Calculated properties

## tetragonal Fe2SrAs2 (I4/mmm)
DFT-r2SCAN results
site-averaged Fe spin moment (incl. induced contributions): 3.03 Bohr magnetons